substitutional Ga on the Ni site in amorphous Ni50Ta50, unweighted average over sites | DFT-r2SCAN (remark: not checked against measurements; a learned potential made the glass; only 2 sites gave a value; sites were chosen for an easy hop of the host's atom) | binding energy of the solute–V_Ni pair at neighbouring sites (positive = bound) -0.04 eV | vacancy exchange barrier with a neighboring Ni vacancy 1.50 eV
substitutional V on the Ni site in amorphous Ni50Zr50, unweighted average over sites | DFT-r2SCAN (remark: not checked against measurements; a learned potential made the glass; only 1 site gave a value; sites were chosen for an easy hop of the host's atom) | binding energy of the solute–V_Ni pair at neighbouring sites (positive = bound) -0.04 eV | vacancy exchange barrier with a neighboring Ni vacancy 0.49 eV
substitutional Y on the Ni site in amorphous Ni55W45, unweighted average over sites | PBEsol on r²SCAN geometries (remark: not checked against measurements; a learned potential made the glass; some hops differ from the host atom's; only 1 site gave a value; sites were chosen for an easy hop of the host's atom) | binding energy of the solute–V_Ni pair at neighbouring sites (positive = bound) -0.28 eV
substitutional Zn on the Ni site in amorphous Ni50Ta50, unweighted average over sites | RPBE on r²SCAN geometries (remark: not checked against measurements; a learned potential made the glass; only 2 sites gave a value; sites were chosen for an easy hop of the host's atom) | binding energy of the solute–V_Ni pair at neighbouring sites (positive = bound) -0.07 eV | vacancy exchange barrier with a neighboring Ni vacancy 1.27 eV
substitutional Ta on the Ni site in amorphous Ni50Zr50, unweighted average over sites | DFT-r2SCAN (remark: not checked against measurements; a learned potential made the glass; only 1 site gave a value; sites were chosen for an easy hop of the host's atom) | binding energy of the solute–V_Ni pair at neighbouring sites (positive = bound) -0.06 eV | vacancy exchange barrier with a neighboring Ni vacancy 0.32 eV